First-principles data

Within SOGGA, monoclinic AlNbO4 [C2/m] is found to have an E_f of -2.87 eV/atom.
Within MS2, TiSn2Se6 [P-31m] (remark: doubtful: it includes the strain energy of another functional's geometry) is found to have an E_f of -0.60 eV/atom.
Within PET-OMAD-S (machine-learned potential), HfNbTi2C4 [Pmm2] is found to have an E_f of -0.88 eV/atom.
Within rSCAN, Y2CoCuC [P4/mmm] is found to have an E_f of -0.36 eV/atom.
Within SevenNet-l3i5 (machine-learned potential), Ge6Se2Te3S [C2] is found to have an E_f of -0.15 eV/atom.
Within WC, Ca2AlGaTa2O10 [C2] (remark: doubtful: it includes the strain energy of another functional's geometry) is found to have an E_f of -2.88 eV/atom.
CsPSSe2 [Immm] was studied in PBEsol+D3(BJ) (remark: doubtful: it relaxed to a cell whose proportions differ from the given one's by over 8%), where its E_f equals -0.62 eV/atom.
Within r²SCAN, In2Al3As3Sb2 [R3m] is found to have an E_f of -0.35 eV/atom.
Within TM, ZrNbP [I4/mmm] is found to have an E_f of -1.12 eV/atom.
Within r²SCAN, HRhSe2 [Pmn21] (remark: doubtful: it includes the strain energy of another functional's geometry) is found to have an E_f of -0.31 eV/atom.
Ta3Nb5Pt2 [Amm2] was studied in HSE06, where its E_f equals -0.28 eV/atom.
Within rMS-RPBEl, α-TiAu is found to have an E_f of -0.53 eV/atom.
Within HSE06, Y6Ge3Se2S [C2/m] is found to have an E_f of -1.62 eV/atom.
Within LDA, VPtS3Se [P3m1] is found to have an E_f of -0.73 eV/atom.
Within GAM, Tl3NbO4 [Imm2] (remark: doubtful: it includes the strain energy of another functional's geometry) is found to have an E_f of -1.46 eV/atom.
Within LAK, HfTaSe2Te2 [P2/m] (remark: doubtful: it includes the strain energy of another functional's geometry) is found to have an E_f of -0.82 eV/atom.
W3MoC2Si2 [P3m1] was studied in PBEsol+SOC (remark: doubtful: it includes the strain energy of another functional's geometry), where its E_f equals -0.02 eV/atom.
Within HSE06, K2SrCd2S4 [C2/m] (remark: doubtful: it includes the strain energy of another functional's geometry) is found to have an E_f of -1.28 eV/atom.
Zr2CoRh [P4/mmm] was studied in PBEsol, where its E_f equals -0.52 eV/atom.
Within PET-MAD-S 1.6 (machine-learned potential), Ta2MoGa [P4/mmm] is found to have an E_f of -0.22 eV/atom.
Within r²SCAN, CaMg2Se2S [Imm2] is found to have an E_f of -1.78 eV/atom.
NiPd4Al5 [P4/mmm] was studied in r²SCAN, where its E_f equals -0.85 eV/atom.
Ba4Pd4TeSe3 [Imm2] was studied in PBEsol, where its E_f equals -1.25 eV/atom.
Within r²SCAN, ScInN2 [Pmm2] is found to have an E_f of -1.02 eV/atom.
TaSi [Cmcm] was studied in LAK (remark: doubtful: it includes the strain energy of another functional's geometry), where its E_f equals -0.38 eV/atom.
Within PBEsol, Sr2IrGaN [P4/mmm] is found to have an E_f of -0.51 eV/atom.
Within r²SCAN, KLiSn2Br6 [R3] is found to have an E_f of -1.32 eV/atom.
Within r²SCAN, Be5Co [F-43m] is found to have an E_f of -0.15 eV/atom.
Y3Au2Ga [P4/mmm] was studied in PBEsol, where its E_f equals -0.79 eV/atom.
PtIr2CuAl4 [P4mm] was studied in r2SCAN+D3(BJ), where its E_f equals -0.83 eV/atom.
MgAg2GeO4 [I-4] was studied in LDA, where its E_f equals -1.47 eV/atom.
ScSnN [P-6m2] was studied in PET-OMat-S (machine-learned potential), where its E_f equals -0.81 eV/atom.